Calculated properties

* TaHfV2N4 (space group No. 25): PBEsol+DMFT largest lasting moment of a d shell in the paramagnet 0.393 μB, largest instantaneous moment of a d shell 1.729 μB, mass enhancement of the quasiparticles 1.321
* V2NP (space group No. 194): PBEsol+DMFT largest lasting moment of a d shell in the paramagnet 0.261 μB, largest instantaneous moment of a d shell 1.823 μB, mass enhancement of the quasiparticles 1.343
* TiF (space group R-3m): PBEsol+DMFT largest lasting moment of a d shell in the paramagnet 0.086 μB, largest instantaneous moment of a d shell 1.551 μB, mass enhancement of the quasiparticles 1.251
* MgMoNi2C (space group No. 123), same cell size and shape as MgFeNi2C: PBEsol+DMFT largest lasting moment of a d shell in the paramagnet 0.590 μB, largest instantaneous moment of a d shell 1.752 μB
* Zr3Ti3Ge2As (space group No. 189): PBEsol+DMFT largest lasting moment of a d shell in the paramagnet 0.090 μB, largest instantaneous moment of a d shell 1.639 μB, mass enhancement of the quasiparticles 1.105
* WCo2 (space group Immm): PBEsol+DMFT largest lasting moment of a d shell in the paramagnet 0.303 μB, largest instantaneous moment of a d shell 1.476 μB, mass enhancement of the quasiparticles 1.525
* B19 TiPt, uniaxial [001] strain of +4.5%: PBEsol+DMFT largest lasting moment of a d shell in the paramagnet 0.195 μB, largest instantaneous moment of a d shell 1.616 μB, mass enhancement of the quasiparticles 1.197
* Ta2W4Mo (space group R-3m): PBEsol+DMFT largest lasting moment of a d shell in the paramagnet 0.056 μB, largest instantaneous moment of a d shell 1.705 μB, mass enhancement of the quasiparticles 1.011